DFT results

Electrons in Sr6ScAl(BO3)6 (R-3) was studied in HSE06 + SOC (remark: The electrons are so heavy that they may hop rather than move in bands, which the calculation assumes), where its S at carrier concentration 1e+18 cm⁻³ and T = 900 K equals -848 uV/K, its S at carrier concentration 1e+19 cm⁻³ and T = 900 K equals -650 uV/K, its S at carrier concentration 1e+20 cm⁻³ and T = 900 K equals -451 uV/K and its S at carrier concentration 1e+21 cm⁻³ and T = 900 K equals -253 uV/K.